PBE+D3 predicts that C substituting for N (site 3 of 4) in In3AlN4 (P3m1) (25% C) (remark: doubtful) has a total magnetic moment per cell of 0.231 μ_B and a largest local spin magnetic moment μ<sub>spin</sub> of 0.207 μ_B.

GGA-PBE predicts that neutral V<sub>B</sub> in kotoite (Mg<sub>3</sub>B<sub>2</sub>O<sub>6</sub>) (44-atom cell) has a total magnetic moment per cell of 3 μ_B and a largest local spin magnetic moment μ<sub>spin</sub> of 0.895 μ_B.

GGA-PBE predicts that Cu<sub>Cd</sub> (3-fold site) in Cd<sub>2</sub>AsCl (P3m1, No. 156) (under -1.2% of biaxial strain in the (0001) plane (on the ordered crystal's own axes), 5.56% Cu) (remark: doubtful) has a total magnetic moment per cell of 0.234 μ_B and a largest local spin magnetic moment μ<sub>spin</sub> of 0.040 μ_B.

GGA-PBEsol gives C<sub>N</sub> in LiCa<sub>3</sub>MgB<sub>3</sub>N<sub>6</sub> (R-3m, No. 166) (1 in 12) a total magnetic moment per cell of 1 μ_B and a largest local spin magnetic moment μ<sub>spin</sub> of 0.172 μ_B.

GGA-PBE gives Mg<sub>In</sub> in a sheet of ordered In<sub>0.5</sub>Ga<sub>0.5</sub>S<sub>0.5</sub>Se<sub>0.5</sub> (1 in 9) (remark: doubtful) a total magnetic moment per cell of 1 μ_B.

GGA-PBE predicts that As substituting for S (next to 3 Hg and 1 Zn) in MgHgZn2S4 (P3m1) (1 in 16) (remark: doubtful: the moment doesn't fit the electron count, so bands are partly filled on this k-mesh) has a total magnetic moment per cell of 0.559 μ_B and a largest local spin magnetic moment μ<sub>spin</sub> of 0.123 μ_B.

RPBE gives S substituting for Br in CsK3Br4 (Im-3m) (1 in 16) a total magnetic moment per cell of 0.994 μ_B and a largest local spin magnetic moment μ<sub>spin</sub> of 0.496 μ_B.

revPBE+D3(BJ) gives Sn<sub>P</sub> (site 1 of 3) in Ga<sub>3</sub>Al<sub>3</sub>P<sub>5</sub>As (Pmm2, No. 25) (1 in 10) (remark: doubtful) a total magnetic moment per cell of 0.312 μ_B and a largest local spin magnetic moment μ<sub>spin</sub> of 0.085 μ_B.

GGA-PBE gives neutral V<sub>O</sub> (site 3 of 4) in ordered Ba<sub>0.5</sub>Sr<sub>0.5</sub>TiO<sub>3</sub> (P4mm, No. 99) (30-atom cell) (remark: doubtful: the moment doesn't fit the electron count, so bands are partly filled on this k-mesh) a total magnetic moment per cell of 1.397 μ_B and a largest local spin magnetic moment μ<sub>spin</sub> of 0.141 μ_B.

r²SCAN predicts that Ga substituting for Si (site 1 of 3) in Si3GeO8 (P1) (1 in 6) has a total magnetic moment per cell of 1 μ_B and a largest local spin magnetic moment μ<sub>spin</sub> of 0.238 μ_B.

B3LYP gives Co<sub>Cu</sub> in chalcopyrite CuGaTe<sub>2</sub> (under +1.6% of biaxial strain in the (001) plane, 1 in 8) a total magnetic moment per cell of 4 μ_B and a largest local spin magnetic moment μ<sub>spin</sub> of 2.224 μ_B.

GGA-PBEsol gives Bi<sub>Se</sub> (site 1 of 2) in WSeS (P-1, No. 2) (1 in 8) (remark: doubtful: the moment doesn't fit the electron count, so bands are partly filled on this k-mesh) a total magnetic moment per cell of 0.776 μ_B and a largest local spin magnetic moment μ<sub>spin</sub> of 0.248 μ_B.